First-principles data

When the (100) surface of BaSr3Ti4O12 (I4mm) (ending in Ti4O8 over BaSr3O4, from the bulk band edges) is calculated with HSE06 hybrid DFT, the CBM depth below vacuum is 3.85 eV.
We ran r2SCAN meta-GGA on a neutral Mn vacancy in B2 MnNi (Pm-3m) (Mn-rich) and found that its defect formation enthalpy ΔHf is 2.07 eV.